DFT results

At the r2SCAN level, Zr2Pt2AlSb (space group I-42d) shows a static k value of 20.2. At the r2SCAN level, stannite AZTS shows a pressure dependence ∂νi/∂P of the highest-frequency vibration of 6.8 cm-1/GPa, a Grüneisen parameter of the highest-frequency mode of 1.24, a minimum phonon Gruneisen parameter with a low-frequency cutoff of 50 cm-1 of -0.5 and a bulk modulus (K) of 62 GPa.